InSbTe4 in C2/m by HSE06+D3 -> density 7.05 g/cm³, energy above competing phases 80 meV/atom
SnLa4Te3 in #65 by r2SCAN -> density 6.29 g/cm³, energy above competing phases 6 meV/atom, states at Fermi level 0.45 per eV per atom
Pd4Si in #65 by r2SCAN -> density 9.95 g/cm³, energy above competing phases 20 meV/atom, cohesive energy 4.69 eV/atom, states at Fermi level 0.37 per eV per atom [observed: Pd4Si (triclinic, P-1): density = 10.67 g/cm³ (calculated from X-ray cell)]
Hf4C3 in #12 by r²SCAN+rVV10 -> density 12.58 g/cm³, energy above competing phases 13 meV/atom, cohesive energy 8.13 eV/atom, states at Fermi level 0.29 per eV per atom
Cu2HgSiSe3S in Cm by r²SCAN+rVV10 -> density 6.08 g/cm³, energy above competing phases 11 meV/atom, cohesive energy 3.50 eV/atom
ErPm3 in #194 by PBEsol -> density 7.86 g/cm³, energy above competing phases 27 meV/atom, states at Fermi level 1.68 per eV per atom
HfScGe4 in #38 by r2SCAN -> density 7.87 g/cm³, energy above competing phases -6 meV/atom, cohesive energy 4.86 eV/atom, states at Fermi level 0.26 per eV per atom
Sn2InNa6 in #63 by r2SCAN -> density 3.42 g/cm³, energy above competing phases 29 meV/atom, cohesive energy 1.92 eV/atom, states at Fermi level 0.21 per eV per atom
Zr4N5 in I4/m by r2SCAN -> density 6.15 g/cm³, energy above competing phases 56 meV/atom, cohesive energy 6.98 eV/atom, states at Fermi level 0.19 per eV per atom
Ag7Pt in #225 by r2SCAN -> density 11.67 g/cm³, energy above competing phases -5 meV/atom, cohesive energy 3.25 eV/atom, states at Fermi level 0.21 per eV per atom
CrHfB4 in #65 by PBEsol -> density 8.70 g/cm³, energy above competing phases 42 meV/atom, states at Fermi level 0.30 per eV per atom
Ni7V3 in #12 by r2SCAN -> density 8.48 g/cm³, energy above competing phases 5 meV/atom, cohesive energy 4.88 eV/atom, states at Fermi level 0.58 per eV per atom
CoV2Se4 in C2/m by r2SCAN -> density 5.99 g/cm³, energy above competing phases 19 meV/atom, cohesive energy 4.25 eV/atom
chalcopyrite BeSiAs2 in #122 by r2SCAN -> density 4.09 g/cm³, energy above competing phases -116 meV/atom, cohesive energy 3.84 eV/atom
ordered Mg0.5Cd0.25Zn0.25S in #31 by r²SCAN+rVV10 -> density 3.31 g/cm³, energy above competing phases 31 meV/atom, cohesive energy 3.62 eV/atom
β-Sr2SiO4 in P21/c by r2SCAN -> density 4.54 g/cm³, energy above competing phases -59 meV/atom, cohesive energy 6.10 eV/atom [observed: Sr2SiO4 (phase not stated): density = 4.506 g/cm³]